CeIr2Si2 (100) surface [I4/mmm], 6.1 Å thick film
functional: DFT (PBEsol)
specific surface energy: 2.23 J/m^2

Ga3Al3As3Sb2P [P31m]
functional: PBEsol0
remark: doubtful: it includes the strain energy of another functional's geometry
mixing enthalpy with respect to P3m1 GaAlAsSb and P3m1 GaAlAsP: -5.942 meV atom⁻¹

Co3NiSi4 [R3], neutral Si vacancy (next to 6 Co, 1 Ni and 6 Si), 32-atom cell, from the pure elements
functional: optB88-vdW
remark: doubtful: it includes the strain energy of another functional's geometry
defect formation enthalpy ΔH_f: 0.85 eV

alpha-Ga2O3 [R-3c], (0001) surface, 9.0 Å film
functional: RPBE+D3
remark: doubtful: it includes the strain energy of another functional's geometry
specific surface energy: 1.78 J/m^2

CoRuCu2Al8 [I4/mmm]
functional: DFT (PBEsol)
D_calc: 4.415 g cm⁻³
average nearest-neighbour interatomic distance: 2.452 Å
a: 5.737 Å
c lattice constant: 11.49 Å
mean separation ⟨d⟩ between ruthenium and its 8 closest neighbors: 2.494 Å
mean separation ⟨d⟩ between cobalt and its 8 closest neighbors: 2.434 Å

niobium indium carbide MAX phase, substitutional N impurity at the C site, substitution level 1/8
functional: r2SCAN meta-GGA
a: 3.178 Å
c lattice constant: 14.43 Å
mean dopant–neighbour distance over the 6 closest atoms: 2.184 Å
change in average atomic volume: -0.396 %

ordered Cd0.75Zn0.25Te [P-43m]
functional: r2SCAN meta-GGA
calculated widest DOS gap near the Fermi level E_F: 1.263 eV
calculated energy gap between occupied and unoccupied states: 1.263 eV

ordered La5Sn3I0.5Cl0.5 [P-31m]
functional: MACE-MPA-0 (machine-learned potential)
transverse elastic wave velocity in the polycrystal: 1.998 km s⁻¹
Debye temperature from elastic constants: 208.0 K